Calculated properties

DFT (PBE) gives a (110) slab of CoNiPt₂ (Pmmm) (4.3 Å thick layer) a work function of 5.3 eV. r2SCAN meta-GGA predicts that a (001) slab of rutile vanadium dioxide (5.7 Å thick layer) has a work function of 5.2 eV. When VO2 (P21/c) is measured, the work function is 4.81 eV.